Simulation summary

- adsorbed HN(CH₃)₂ on Ru(10-11): detailed balance with unit sticking on optB88-vdW//rev-vdW-DF2 (remark: the same calculation in rev-vdW-DF2 missed its lab check on binding energies) log10 of the desorption rate constant in s⁻¹ (200 °C) 1.3, log10 of the desorption rate constant in s⁻¹ (300 °C) 3.9, log10 of the desorption rate constant in s⁻¹ (400 °C) 5.8
- adsorbed N₂H₄ on Mo(110): detailed balance with unit sticking on r2SCAN+rVV10//rev-vdW-DF2 (remark: the same calculation in rev-vdW-DF2 missed its lab check on binding energies) log10 of the desorption rate constant in s⁻¹ (200 °C) -2.1, log10 of the desorption rate constant in s⁻¹ (300 °C) 1.2, log10 of the desorption rate constant in s⁻¹ (400 °C) 3.5
- Si-terminated tetragonal MoSi₂(112) with adsorbed cyclo[CH₂CH₂CH₂CHCH]: detailed balance with unit sticking on r2SCAN+rVV10//rev-vdW-DF2 (remark: the same calculation in rev-vdW-DF2 missed its lab check on binding energies) log10 of the desorption rate constant in s⁻¹ (200 °C) 2.5, log10 of the desorption rate constant in s⁻¹ (300 °C) 5.2, log10 of the desorption rate constant in s⁻¹ (400 °C) 7.1
- adsorbed BHCl₂ on Rh(211): detailed balance with unit sticking on rev-vdW-DF2 (remark: this method missed its lab check on binding energies; some starts fell apart, so it may be short-lived) log10 of the desorption rate constant in s⁻¹ (200 °C) -4.8, log10 of the desorption rate constant in s⁻¹ (300 °C) -1.0, log10 of the desorption rate constant in s⁻¹ (400 °C) 1.6